First-principles data

With r2SCAN+D3(BJ), we obtain for P substituting for Se (site 6 of 9) in Ti2Sn3SSe9 (P1) (1 in 18) (remark: doubtful: it includes the strain energy of another functional's geometry) an energy of substitution of 1.8 eV.

Calculations on a neutral germanium vacancy (site 3 of 3) in ordered Sn0.4Ge0.6Se0.2Te0.8 (Cm) (30-site supercell, all Δμ = 0 relative to the elemental phases) with r2SCAN meta-GGA (remark: doubtful: it includes the strain energy of another functional's geometry) yield a formation energy of 0.1 eV.

Calculations on the (100) surface plane of ZnAgPO4 (I-4) (10.2 Å thick layer) with HSEsol yield an E_vac − E_VBM of 8.1 eV.

Calculations on the (100) surface plane of AuCs2H5 (I4mm) (9.3 Å thick layer) with TASK (remark: doubtful) yield a theoretical band-gap energy of 2.7 eV.

Calculations on Mo4VTa5 (P4/mmm) with GGA-PBEsol yield a formation enthalpy of -0.1 eV atom⁻¹.

With GGA-PBEsol, we obtain for a neutral zinc vacancy (site 1 of 3) in Zn3PdBa4 (Pmm2) (32-atom host supercell) a near-Fermi-level density of states (DOS, window half-width ≈ 0.4 eV) of 0.883 states/eV per atom.

With DFT-LDA, we obtain for the (001) surface plane of AlMnSi (P4/nmm) (22.8 Å thick layer) a WF of 4.8 eV.

With GGA-PBEsol, we obtain for Hf6FeSe2 (P31m) a near-Fermi-level density of states (DOS, window half-width ≈ 0.4 eV) of 0.668 states/eV per atom.

With r2SCAN meta-GGA, we obtain for the (100) surface plane of AlAgRuTi (I-4m2) (7.5 Å thick layer) a theoretical band-gap energy of 0.0 eV.

With rev-vdW-DF2, we obtain for tellurium on the lead site in rock-salt PbSe (Fm-3m) (1 of 16 replaced) (remark: doubtful) a total magnetic moment per cell of 0.250 μ_B and a maximum site-projected spin moment of 0.072 μ_B.

With GGA-PBEsol, we obtain for a neutral Te vacancy (next to 3 Cd and 1 Hg) in Cd5HgS4Te2 (P1) (24-atom cell, from the pure elements) a formation energy of 1.5 eV.

Calculations on a thin (001)-oriented layer of CsBH4 (~14 Å thick, indexed on the ordered crystal's axes, outermost H replaced by F) with BLYP yield a theoretical band-gap energy of 5.3 eV.

Calculations on a neutral tellurium vacancy (site 2 of 2) in ordered ZnS0.6Te0.4 (Cm) (30-site supercell, all Δμ = 0 relative to the elemental phases) with r2SCAN meta-GGA yield a formation energy of 2.5 eV.

Calculations on a neutral germanium vacancy (8-fold site) in Mg4BaGe3 (P4/mmm) (32-atom host supercell) with GGA-PBEsol yield a near-Fermi-level density of states (DOS, window half-width ≈ 0.4 eV) of 0.269 states/eV per atom.

Calculations on a neutral nickel vacancy in Ni2PdCa (R-3m) (36-atom host supercell) with HSE06 hybrid DFT yield a near-Fermi-level density of states (DOS, window half-width ≈ 0.4 eV) of 0.244 states/eV per atom, an electron spin polarization in an energy window around EF of -12.39 %, a total magnetic moment per cell of 10.81 μ_B and a maximum site-projected spin moment of 0.997 μ_B.

Calculations on phosphorus on the carbon site (site 2 of 4) in Nb4Ta3C7 (R-3m) (dopant: P, 14.3%) with r2SCAN meta-GGA yield a unit cell dimension a of 3.189 Å, a cell parameter along the c axis of 56.81 Å, a ⟨dNN⟩ (dopant site, 6-fold coordination) of 2.631 Å and a relative change in volume per atom of 6.422 %.